compound	space group	functional	remark	highest Γ-point phonon frequency [cm-1]
RhAl4	R-3m	SevenNet-l3i5 (machine-learned potential)	without LO-TO splitting	330